Computed values

Ni<sub>2</sub>Cu<sub>3</sub>Ag<sub>3</sub>Al<sub>2</sub> (space group Pm, No. 6) was studied in LDA, where its density of states N(E) averaged over approximately E<sub>F</sub> ± 0.2 eV equals 0.572 states/eV per atom, its spin polarization ratio near the Fermi energy equals -5.65 % and its maximum spin magnetic moment on a single atom equals 0.080 Bohr magnetons.